Calculated properties

Crystal; Space group; System; Method; Remark; Result
SiH3(ads) on (Ni,Si)-terminated NiSi(111) with preadsorbed Ni (7.8 nm⁻²); -; lateral cell area: 1.16 nm²; rev-vdW-DF2; "this method missed its lab check on clean surfaces; an adsorbed state may be short-lived"; "formation energy ΔEf with respect to gaseous SiH4 and H2 -1.62 eV; adsorption energy relative to that on the clean surface (positive = destabilized) -0.74 eV"
alpha-Al2O3; R-3c; Pt on Al's site, charge -2, spin 1/2, about C1 symmetry, nucleus: O with 4 Al at 1.86 to 2.01 Å, 2.9 Å from the atom with the most spin; PBEsol on HSE06 geometries; this charge is never the stable one; "isotropic part of the ¹⁷O hyperfine tensor -19.9 MHz; A_dip(¹⁷O) (A∥ = A_iso + 2A_dip) -3.58 MHz; nuclear quadrupole coupling constant of ¹⁷O 2.21 MHz; site spin magnetisation (Voronoi-cell integration) 0.032 electrons"
anatase (titania); -; Al(Ti)–N(O) complex, charge +1, spin 1/2, about Cs symmetry, nucleus: Al with 4 O at 1.77 to 1.89 Å and 1 N at 1.88 Å, part of the defect, 1.88 Å from the atom with the most spin; HSE06; the isotropic part lacks core polarization; "a_iso(²⁷Al) -23.1 MHz; ²⁷Al dipolar hyperfine coupling b (A∥ = a_iso + 2b) 0.78 MHz"
gaseous SbMe2(tBu); -; name: (tert-butyl)dimethylantimony; binary-encounter-Bethe (BEB) theory on G0W0 levels//ωB97X-D3(BJ); not checked against measurements; "σ_ion (total, electron impact, 10 eV) 0.575 Å²; σ_ion (total, electron impact, 12 eV) 1.67 Å²; σ_ion (total, electron impact, 15 eV) 4.22 Å²; σ_ion (total, electron impact, 20 eV) 9.87 Å²; σ_ion (total, electron impact, 30 eV) 17.5 Å²; σ_ion (total, electron impact, 50 eV) 23.0 Å²"
H_i near the interface of In0.5Ga0.5As grown pseudomorphically on InP(001); -; 7.0 Å into InP from interface 1, bonded to 1 P in charge state +1 and to 1 In in charge state -1; HISS; "one site in one model; its depth differs with its charge; the same calculation in HSE06 missed its lab check"; effective correlation energy U for defect charge q = 0 -0.70 eV
pristine Cu(111); -; "S atom (bonded to C and S, and to Cu of the surface; one of 2 alike) of intact adsorbed Me2S2, at a coverage of 1.14/nm²"; r²SCAN on r²SCAN+rVV10 geometries; at best metastable, as a reacted form is lower; "ground-state partial charge on S from Bader analysis -0.02 e; q_Bader(S) with the core hole (hole charge included) -0.16 e; screening electrons gained by the adsorbate with the core hole (Bader count, which overstates charge transfer) 0.94"
OH-terminated α-cristobalite SiO2(101) (4.9 single silanols/nm²); -; etch step (*O)3Si(OH) + HF(g) + NH3(g) → (*O)3SiF + H2O(g) + NH3(g) (HF replacing OH, with NH3 as the proton's relay), A = 1.63 nm² per surface cell; ωB97M-V//r²SCAN+rVV10; "r2SCAN+rVV10 missed its lab check on barriers; a higher saddle may lie on the way; the saddle covers only a later part of the step"; transition-state energy vs. reactants at infinite separation -0.58 eV
aluminum nitride; -; Ca(Al), charge +1, spin 1, about Cs symmetry, nucleus: Ca with 5 N at 2.16 to 2.85 Å, part of the defect, 2.23 Å from the atom with the most spin; HSE06; the isotropic part lacks core polarization; "isotropic hyperfine coupling constant a_iso of ⁴³Ca -21.3 MHz; anisotropic ⁴³Ca hyperfine constant b (A∥ = a + 2b) 3.48 MHz"
gaseous SiHCl3; -; name: trichlorosilane (TCS); binary-encounter-Bethe (BEB) theory on G0W0 levels//ωB97X-D3(BJ); not checked against measurements; electron energy at the peak of the ionisation cross section 68 eV
the reaction NiCp(NO)* → Ni(cyclo[CCHCHCHCH])(NO)* + H* on Ni-terminated δ-Ni2Si(100) (axes b < a < c) precovered with 7.6 H per nm²; -; 1.05 nm² cell; rev-vdW-DF2; "this method missed its lab check on clean surfaces' barriers; the layer rearranges into a higher form than its reference, and a lower one may exist; the barrier may be too high, as the path starts above the reactants' lowest state"; activation barrier relative to the adsorbed reactant 1.73 eV
clean m-HfO2(-111); -; "O atom (in C3H9OSi; bonded to Si, and to Hf of the surface) of reacted SiMe3(OH) (split into C3H9OSi (on Hf) and H (on O)), at a coverage of 0.76/nm²"; r²SCAN ΔSCF on r²SCAN+rVV10 geometries; "not checked against measurements; other products may be lower"; "core-level O 1s binding-energy shift (relative to O bonded to H and Si in gaseous SiMe3(OH)) -2.90 eV; initial-state part of the O 1s shift (relative to O bonded to H and Si in gaseous SiMe3(OH)) -0.41 eV; final-state (screening) part of the O 1s shift (relative to O bonded to H and Si in gaseous SiMe3(OH)) -2.49 eV"
zinc-blende GaAs; F-43m; Mg on Ga's site next to a vacancy of As, charge +2; r2SCAN; "such values missed their lab check, which had only other elements; one k-point can split like atoms by about 0.3 eV"; "mean initial-state Ga 2p binding energy shift of 3 atoms at 3.7 Å from the defect centre, relative to the pristine crystal 1.10 eV; mean initial-state Ga 2p binding energy shift of 3 atoms at 4.9 Å from the defect centre, relative to the pristine crystal 0.25 eV"
MoP; P-6m2; Zr migration by the vacancy mechanism, on Mo's site, paired with a vacancy of Mo; optB86b-vdW on r²SCAN geometries; "not checked against measurements; a structure wasn't relaxed in its final electronic state"; Eb(solute–vacancy), with Eb > 0 for attraction 0.04 eV
palladium silicide; P-62m, hexagonal; B(i) migration, highest saddle point for 3D diffusion, B coordinated by 4 Pd and 2 Si, host Si displaced from lattice sites; r2SCAN; -; "Bader charge on B -0.09 e; B Bader volume 7.9 Å³"
initially bare Ge(100), with buckled dimers (p(2×2)), then modified (added Br: 12.5 per nm²); -; recoil ejection of GeBr2 from the surface, kick along the outward normal to the group GeBr2 as a whole, which has 2 Ge-Ge bonds to the surface and whose Ge lies 1.57 Å below the highest atom, 1.28 nm² cell at 0 K, one trajectory after a recoil of 3.29 eV; r²SCAN molecular dynamics; -; "GeBr2 displacement along the outward normal at t = 410.79 fs 3.52 Å; GeBr2 displacement along the outward normal at t = 500.79 fs 4.02 Å; GeBr2 displacement along the outward normal at t = 590.79 fs 4.50 Å; GeBr2 displacement along the outward normal at t = 686.79 fs 5.01 Å"
amorphous Ga-Zn oxide (Ga:Zn = 1:5); -; "Zn atom (bonded to 4 O and 1 H; to 4 O without the defect; 2.02 Å from the defect) at interstitial H (charge -1; as H on metal; nearest metals Zn at 1.5 Å, Zn at 2.0 Å, Zn at 2.7 Å, Zn at 2.8 Å and Zn at 3.0 Å)"; LAK on r²SCAN geometries; "such values missed their lab check; a learned potential made the glass; usually not the lowest form at this charge; the sign means little, as η is near 1"; ⁶⁷Zn quadrupolar coupling constant C_Q 9.3 MHz
the reaction CH2CH* → C2H2* + H* on Si/Ti-terminated C54-TiSi2(131) (axes a < b < c); -; -; r²SCAN+rVV10//rev-vdW-DF2; the same calculation in rev-vdW-DF2 missed its lab check; activation barrier relative to the adsorbed reactant 0.69 eV
an adlayer of atomic N on Si/Ti-terminated Ti5Si3(0001); -; 1.44 nm² cell; RPBE//rev-vdW-DF2; "not checked against measurements; the program warned about an electronic state"; integral formation energy per adsorbate at 0.7 nm⁻², referred to gaseous N2 -3.46 eV
4H-silicon carbide; -; F(C)–Ti(Si) complex, 4H polytype, charge +1, on the C site with 4 Si at 1.88 to 1.90 Å and the Si site with 4 C at 1.88 to 1.89 Å, atom: F with 2 Si at 1.85 Å and 1 Ti at 2.14 Å, part of the defect; r2SCAN; -; ground-state q_Bader(F) -0.97 e
reaction Mo(N(CH3)2)4* + H* → Mo(N(CH3)2)3* + HN(CH3)2* on Mo/Si-terminated tetragonal MoSi2(110); -; -; harmonic transition-state theory on r²SCAN+rVV10//rev-vdW-DF2; "the same calculation in rev-vdW-DF2 missed its lab check on barriers; the saddle is only one stage's, and another may be higher; DFT didn't follow the whole path"; "log10 of the site-normalized forward rate constant in s⁻¹ at unit coverages, 200 °C -0.8; log10 of the site-normalized forward rate constant in s⁻¹ at unit coverages, 300 °C 1.6; log10 of the site-normalized forward rate constant in s⁻¹ at unit coverages, 400 °C 3.3; log10 kb (s⁻¹ per site, unit coverages) at 300 °C -6.1"
amorphous phase of In-Ga-Zn-O with 2:1:1 cation stoichiometry; -; "O atom (bonded to 2 In and 2 Zn; 3.66 Å from the defect) at two interstitial H from a split H2 (charge 0; as one H on metal and a hydroxyl; the metals nearest to either H are In at 1.7 Å, Zn at 2.5 Å, Ga at 2.6 Å, In at 2.6 Å and Ga at 3.0 Å)"; r2SCAN; "not checked against measurements; a learned potential made the glass; the structure isn't a minimum in HSE06; with the core hole its sign may differ"; "O 1s XPS binding energy shift (initial-state approximation) referenced to the mean of all O sites in the defect-free film -0.08 eV; initial-state contribution to the O 1s binding energy shift, referenced to the same atom with no defect present 0.36 eV"
molybdenum monocarbide; P-6m2, hexagonal; Ag dissolved, element-rich limits at μi = μi(pure element) or where a vacancy formation energy reaches zero, other compounds neglected; PBEsol on r²SCAN geometries; "the same calculation in r2SCAN missed its lab check; this route is in doubt"; "Q (V_C mechanism, equilibrium, Mo-rich, from the most stable site) 7.01 eV; equilibrium activation energy Q for diffusion via C vacancies in the C-rich limit, measured from its lowest-energy site 8.36 eV"
pristine Ta-terminated θ-TaN (0001) surface; -; ordered monolayer of the phosphonic acid C18H39O3P (R-PO(OH)2 → RPO3H* + ½ H2, R = octadecyl); BEEF-vdW on rev-vdW-DF2 geometries; "this kind of calculation missed its lab check; at one density or more, a head's P has sunk onto the metal, so it's no plain phosphonate; at one density or more, a packing that reacted further is lower, so the layer may not last; at one density or more, a proton has passed between the heads, so the equation gives their average form"; grafting density σ with minimum energy per molecule (σ = 3.36, 3.84 or 4.48) 3.84 molecules/nm²
oxidation by aqueous HO2⁻ of the Ge–Ge bond in germanium modeled as a GeH2(GeH3)–GeH3 cluster; -; single-step oxidation in 1 M etchant, 6 extra water molecules treated explicitly; ωB97M-V/SMD//B3LYP-D4; this method missed its lab check; "electronic energy of the reactant complex relative to the isolated reactants -27.4 kJ mol⁻¹; electronic energy change from the isolated reactants to the product complex -377.7 kJ mol⁻¹"